{"compound": "monoclinic HfO2", "space_group": "P21/c", "system": "Ba on Hf's site next to Nb on Hf's site, charge -1, atom: Nb with 7 O at 1.87 to 2.37 Å, part of the defect", "method": "HSE06 ΔSCF on r2SCAN geometries", "remark": "such values missed their lab check, which had only other elements", "ΔE_B(Nb 3d) relative to Nb_Hf (q = +1) [eV]": -0.77}
{"compound": "WC", "space_group": "P-6m2", "system": "free-standing 0.71 nm thick (0001) film, 5 atomic layers, both faces W-terminated, with 6.8 H atoms/nm² adsorbed in an ordered layer on the top face", "method": "r2SCAN meta-GGA", "remark": "this method missed its lab check on elements' work functions", "electron work function W, mean of the top and bottom sides [eV]": 4.66}
{"compound": "amorphous In-Zn oxide (In:Zn = 1:3)", "system": "metal atom (of those within 4 Å) whose 1s level changes most at interstitial H (charge +1)", "method": "HSE06 ΔSCF on r2SCAN geometries", "remark": "not checked against measurements; a learned potential made the glass; some sites include a lasting rearrangement of the glass", "site-to-site variation (1σ) in the In 3d core-level shift across the 6 sites where the atom in question is In [eV]": 0.26, "site-to-site variation (1σ) in the Zn 2p core-level shift across the 25 sites where the atom in question is Zn [eV]": 0.32}
{"compound": "CHOH* on Ir(211) at an EtCp precoverage of 1.6 nm⁻²", "system": "1.82 nm² surface supercell", "method": "rev-vdW-DF2", "net charge of the adsorbed species by Bader analysis [e]": -0.17, "change in surface work function after adsorption [eV]": 0.04, "harmonic ν_max of the adsorbate [1/cm]": 3295}
{"compound": "formation of C5H5* and SiH₂* from cyclo[CH(SiH₂)CHCHCHCH]* on silicon-terminated HfSi(210) (axis convention b < c < a)", "method": "r2SCAN+rVV10//rev-vdW-DF2", "remark": "not checked against measurements", "reaction energy for separately adsorbed reactants and products [eV]": -0.74}
{"compound": "the reaction SiH3CH3* → CH3* + SiH3* on Si-terminated NbSi2(10-12) precovered with 5.2 I per nm²", "system": "1.53 nm² cell", "method": "harmonic transition-state theory on RPBE//rev-vdW-DF2", "remark": "the surface itself rearranges; the layer rearranges into a higher form than its reference, and a lower one may exist; a lower path, on which other bonds change too, may exist", "log10 of the unblocked reaction probability per gas-surface encounter at 300 °C (no blocking by the layer)": -26.9}
{"compound": "single adatom of Co on the Cu(100) substrate capped with one pseudomorphic Zn layer", "method": "RPBE", "remark": "the same calculation in r2SCAN+rVV10 missed its lab check on metal adatoms; a lower site may have been missed; the adatom is metastable, as it's lower once it enters or rearranges the surface; the adatom is partly embedded, or the surface buckles under it; the added element's arrangement is assumed", "energy change on adsorbing an isolated atom on the surface (negative if bound) [eV]": -2.937}
{"compound": "zinc-blende GaSb", "system": "substitutional Ti on the Ga site (Ti(Ga)), lowest-energy structure taken separately for each charge", "method": "HSE06 hybrid DFT", "remark": "not checked against measurements", "lowest eigenvalue of the elastic dipole tensor in charge state 0 (positive for lattice expansion) [eV]": 2.2, "intermediate eigenvalue of the elastic dipole tensor in charge state 0 (positive for lattice expansion) [eV]": 2.2, "largest principal value of the elastic dipole tensor in charge state 0 (positive for lattice expansion) [eV]": 3.6}
{"compound": "TiSi", "space_group": "#62", "system": "chemical (antisite) disorder, S = 0.75 on a scale from 0 (random) to 1 (ordered), ferromagnetic start, static atoms, directional average, majority and minority spin currents in parallel", "method": "r2SCAN + Kubo-Greenwood on PBEsol geometries", "remark": "not checked against measurements; spin mixing could raise it; may be somewhat high, as the method gives the perfect crystal a resistivity too; the host has few or slow carriers, so it may be off severalfold; the lattice partly rebuilt itself on relaxing; a cell changed shape, which a film might not allow; this functional tends to overestimate metals' moments; relaxed without spin", "residual resistivity ρ_0 [μΩ-cm]": 192}
{"compound": "the gas-phase protolysis InCl2I + HI → InClI2 + HCl", "method": "r2SCAN-D4//ωB97X-D3(BJ)", "ΔH_rxn at 298 K [kJ/mol]": -28.6}
{"compound": "Ag_Ti defect 0.2 Å beneath the Si/Ti-terminated (0001) surface of Ti₅Si₃", "method": "r2SCAN+rVV10 on rescaled rev-vdW-DF2 geometries", "remark": "the same calculation in rev-vdW-DF2 missed its lab check on pure metals; the slab may have a lower magnetic state", "energy to replace one titanium atom with silver using the elemental solids as reservoirs [eV]": 0.71}
{"compound": "amorphous SiO₂ capped with amorphous HfO₂", "system": "O vacancy with added H (charge +3; 0.9 Å into the amorphous HfO2 from the interface; nearest its centre are H at 0.0 Å, O at 1.0 Å and O at 2.3 Å) in a stack", "method": "PBEsol on HSE06 geometries", "remark": "atoms' shifts narrowly missed their lab check; one small model of the interface; includes a wider rearrangement of the stack; atoms move off their sites; the passivant doesn't stay bonded at the defect", "defect-induced initial-state O 1s core-level shift for one atom 2.9 Å from the defect center [eV]": 0.30, "defect-induced ΔE_B(O 1s) (initial state, one atom 3.3 Å from the defect center, lower of 2 distinct values there) [eV]": 0.15, "initial-state ΔBE(O 1s) due to the defect (single atom, higher ΔBE of 2 site types 3.3 Å from defect center) [eV]": 0.90, "defect-induced initial-state Si 2p core-level shift for one atom 3.3 Å from the defect center [eV]": 0.57, "defect-induced initial-state O 1s core-level shift for one atom 3.4 Å from the defect center [eV]": 0.37, "defect-induced initial-state O 1s core-level shift for one atom 3.5 Å from the defect center [eV]": -0.04}
{"compound": "product complex of the gas-phase ligand exchange PtH(CH3)2Cp + AlH3 → PtH2(CH3)Cp + AlH2(CH3)", "system": "total electron spin 0", "method": "ωB97X-D3(BJ)", "entropy relative to the separated reactants at 298 K and 1 bar [J/(mol K)]": -149.9, "Pt–Al bond length (additional bond between the reactants) [Å]": 2.83, "order of the additional platinum-aluminum bond between the two reacting species from Mayer analysis": 0.27, "sum of Hirshfeld atomic charges Σq over the fragment from reactant 1 [e]": 0.13}
{"compound": "amorphous In-Ga-Zn oxide (In:Ga:Zn = 1:2:1)", "system": "Ga atom (bonded to 4 O; 3.79 Å from the defect) at an O vacancy with one H 2.4 Å away (charge -1; as H on metal; the missing O was bonded to 3 Ga; the metals nearest to the vacant site are Ga at 1.4 Å, Zn at 2.0 Å, Ga at 2.3 Å, Zn at 3.0 Å and Ga at 3.2 Å)", "method": "r2SCAN meta-GGA", "remark": "such values missed their lab check; a learned potential made the glass; metals trap two of the electrons, and in HSE06 such forms are almost never as stable as charge +1; the sign means little, as η is near 1", "⁷¹Ga quadrupolar coupling constant C_Q [MHz]": -10.4, "quadrupolar asymmetry parameter η_Q": 0.97}
{"compound": "perovskite BaTiO3 with 1 Nd for Ba and 1 Al for Ti in 8 formula units", "system": "one quasi-random cell, stress-free, space group R3m, pseudocubic axes a ≤ b ≤ c", "method": "DFT (PBEsol)", "remark": "the same calculation in r2SCAN+rVV10 missed its lab check; the cell is polar, so this may be a frozen ferroelectric's response", "a-axis soft-mode frequency [1/cm]": 63, "soft-mode wavenumber along b [1/cm]": 63, "soft-mode frequency along the c axis [1/cm]": 63, "relative weight of the soft mode in the phonon part of the permittivity (E ∥ a)": 0.28, "Δε_soft/ε_ion along b": 0.28, "fraction of the c-axis ionic permittivity due to the soft mode": 0.28}
{"compound": "interstitial O near the interface of HfO2/SiO2 on Si(110)", "system": "1.6 Å into the amorphous HfO2 from interface 3, the second interface of SiO2 with HfO2, bonded to 2 Hf + 1 O at charge 0, bonded to 3 Hf at charge -2", "method": "TASK", "remark": "one site in one model; shallow levels aren't counted; the defect moves or rebonds away from this site", "charge state of lowest formation energy over the whole Si band gap [e]": -2}